Calculated properties

[r2SCAN meta-GGA] Ni2RhPt3 in Cmmm: energy of formation = -0.1 eV/atom
[r2SCAN meta-GGA] monoclinic Nd5O4(TeO3)2Cl3 in C2/m: energy of formation = -2.8 eV/atom
[r2SCAN meta-GGA] Y4AsPS2 in P2/m: energy of formation = -2.1 eV/atom
[r2SCAN meta-GGA] tetragonal Y2Ga9Sn in P4/mmm: energy of formation = -0.2 eV/atom